DFT-r2SCAN run on tetragonal MgVSiO4 (111) surface (P4122) finished: specific surface energy = 1.93 J/m2
DFT-r2SCAN run on MnFeB (C2/m), (110) surface finished: specific surface energy = 2.38 J/m2
DFT-r2SCAN run on cubic lanthanum rhodium hydride (LaRhH3) (Pm-3m) finished: formation energy = -0.63 eV per atom
DFT-r2SCAN run on MnIr4Ga (P-3m1) finished: shear modulus G = 144 GPa, tensile modulus = 368 GPa
DFT-r2SCAN run on triclinic Sr4Ca4Ti3Ge5O24 (10-1) surface (P1) finished: specific surface energy = 1.29 J/m2
DFT-r2SCAN run on Nb3Al (P42/n), (100) surface finished: specific surface energy = 2.14 J/m2
DFT-r2SCAN run on full-Heusler Fe2TaAl (Fm-3m) finished: bulk modulus = 239 GPa
DFT-r2SCAN run on Tb2Fe2Si2C (C2/m) finished: current spin polarization P (maximized over direction) = 0.00 %, largest altermagnetic band splitting = 0.00 eV, average altermagnetic (AM) splitting of opposite-spin bands = 0.000 eV
DFT-r2SCAN run on monoclinic lithium cobalt iron sulfide (Li4CoFeS4) (Cm) finished: formation energy = -1.06 eV per atom
DFT-r2SCAN run on VCuSi (I4/mmm) finished: crystal density = 6.29 g/cm3, formation energy with respect to competing phases = 82 meV/atom, atomisation energy per atom = 4.71 eV per atom, total DOS at the Fermi energy = 0.30 per eV per atom
DFT-r2SCAN run on orthorhombic yttrium palladium germanide (YPdGe) (Pnma) finished: bulk modulus = 113 GPa
DFT-HSE06 run on tetragonal RbLu(NO3)4 (P-421c) finished: formation energy = -0.96 eV per atom